PET-OMat-S+D3(BJ) (machine-learned potential) gives LaInSe3 [Pnma] (remark: without LO-TO splitting) a top optical phonon of 201 cm-1.
DFT (PBEsol) gives CaAg2Se2 [P-3m1, #164] (remark: without LO-TO splitting) a top optical phonon of 189 cm-1.
DFT (PBEsol) predicts that SrHfO3 [R3c] (on the lattice of SrTiO3) (remark: without LO-TO splitting) has a top optical phonon of 964 cm-1.
EAM (force field) gives ordered Ta5Mo0.5W0.5 [C2/m, #12] (+0.75% biaxial strain parallel to (001)) (remark: without LO-TO splitting) a top optical phonon of 197 cm-1.
DFT (r2SCAN) predicts that CdSnS2 [P4/mmm, #123] (lattice fixed to that of CdPbS2) (remark: without LO-TO splitting) has a top optical phonon of 164 cm-1.
DFT (r2SCAN) gives NaCdPO4 [I-4] (-1.5% biaxial strain in the (100) plane) (remark: without LO-TO splitting) a top optical phonon of 1026 cm-1.
hybrid DFT (HSE06) gives ordered Sn0.5Ge0.5N [I-42d, #122] (remark: without LO-TO splitting) a top optical phonon of 820 cm-1.
PET-OMAD-S (machine-learned potential) gives discandium carbide [Fd-3m, #227] (remark: without LO-TO splitting) a top optical phonon of 567 cm-1.
hybrid DFT (HSE06) gives HfSe [P-6m2, #187] (remark: without LO-TO splitting) a top optical phonon of 221 cm-1.
DFT (PBEsol) predicts that Cd2HgS2Se [P1, #1] (remark: without LO-TO splitting) has a top optical phonon of 317 cm-1.
DFT (r2SCAN) gives ordered Mg0.25Zn0.75F2 [Immm, #71] (remark: without LO-TO splitting) a top optical phonon of 522 cm-1.
DFT (r2SCAN) gives Ba2BiTaO6 [R-3] (at 20 GPa) (remark: without LO-TO splitting) a top optical phonon of 875 cm-1.